Sc4Ru3Ga [R-3m], neutral Ru antisite on the Sc site (next to 1 Ga, 7 Ru and 6 Sc), 32-atom cell by DFT (PBEsol) -> density of states within about 0.4 eV of the Fermi level 0.554 states/eV per atom
ScBi3S6 [R-3] by DD-RSH-CAM -> calculated widest gap near the Fermi level 2.623 eV, calculated gap between filled and empty levels 2.623 eV
LaThPt4Si4 [Cmmm] by MS0 (remark: doubtful: it relaxed to a cell whose proportions differ from the given one's by over 8%) -> density of states within about 0.4 eV of the Fermi level 0.445 states/eV per atom, energy of mixing from ThPt2Si2 and LaPt2Si2 in the I4/mmm structure -3.098 meV/atom
NaAlP2Se6, As on the P site in a sheet, 7.14% As by DFT (PBEsol) -> ionization energy 6.14 eV
(100)-oriented Cs2N3Br surface [P4/mbm], 12.5 Å film by HSE06 hybrid DFT -> mean distance to the nearest neighbour 2.269 Å, distance between the film's outermost nuclei 11.04 Å, shortest distance between two atoms 1.162 Å
(010)-oriented YScIn2N4 surface [P21/m], 8.3 Å film by HSE06 hybrid DFT -> ionization energy 4.33 eV
dihafnium silicide, (100) film, about 10 Å thick, with Ti for the outermost Hf by r2SCAN meta-GGA -> work function 3.01 eV
BeCdZn2S4 [Cm], N on the S site (site 2 of 8), 6.25% N by HSE06 hybrid DFT -> calculated widest gap near the Fermi level 2.864 eV, calculated gap between filled and empty levels 0.000 eV
chalcopyrite silver indium selenide [I-42d], Mo on the In site, 1 in 8 by DFT (PBEsol) -> net spin moment of the cell 1.071 μB, largest spin moment on one atom 0.783 μB
(11-20)-oriented LaCu2InO4 surface [P-3m1], 3.6 Å film by HSE06 hybrid DFT -> surface energy 0.44 J/m2
WAlC2 [P3m1], Si on the C site (next to 1 Al and 3 W), 1 in 18 by rMS-RPBEl (remark: doubtful: it includes the strain energy of another functional's geometry) -> substitution energy 1.13 eV
(10-10)-oriented YZrN2 surface [R-3m], 9.5 Å film by PET-OMAD-S (machine-learned potential) -> surface energy 2.66 J/m2
Mg3Ga2GeO8 [Cm], neutral O monovacancy (site 8 of 8), 28-atom cell by HSE06 hybrid DFT -> calculated widest gap near the Fermi level 1.811 eV, calculated gap between filled and empty levels 1.408 eV
HfZr2TiN2 [Amm2], (010) surface, 15.2 Å film by DFT (PBEsol) -> density of states within about 0.2 eV of the Fermi level 0.752 states/eV per atom
TiTaMoRu [F-43m], neutral Ru antisite on the Ti site, 32-atom cell, from the pure elements by HSE06 hybrid DFT (remark: doubtful: it includes the strain energy of another functional's geometry) -> defect formation energy 0.88 eV
strontium metasilicate [R-3m] by HSE06 hybrid DFT -> energy of formation -2.94 eV/atom; vs experimental value: SrSiO3 (C2/c): formation enthalpy -390.6 kcal/mol
In2Al2AsSb3 [P1] by optB88-vdW -> calculated gap between filled and empty levels 0.164 eV
Rh2ZnGe [Fm-3m], (110) surface, 4.2 Å film by HSE06 hybrid DFT -> work function 4.70 eV
(10-10)-oriented BaAu2Sn surface [R-3m], 8.2 Å film by DFT (PBEsol) -> surface energy 0.66 J/m2
delta-Al3Ni2 [P-3m1], Ga substituting for Ni, 1 in 12 by AM05 (remark: doubtful: it includes the strain energy of another functional's geometry) -> substitution energy 1.43 eV
Mg6Sn5Bi [Immm] by DFT-LDA -> density of states within about 0.4 eV of the Fermi level 0.429 states/eV per atom
half-Heusler TaCoSn [F-43m], Hf substituting for Ta, 1 in 8 by HSE06 hybrid DFT (remark: doubtful) -> net spin moment of the cell 0.250 μB, largest spin moment on one atom 0.173 μB
(101)-oriented TaAl surface [I41/amd], 10.7 Å film by r2SCAN meta-GGA -> work function 4.32 eV
HfSiO4 [I41/amd], In substituting for Si, 1 in 8 by r2SCAN meta-GGA -> lattice constant a 6.605 Å, lattice constant c 6.107 Å, mean distance from the doped site to its 4 nearest neighbours 1.968 Å, change in volume per atom 3.000 %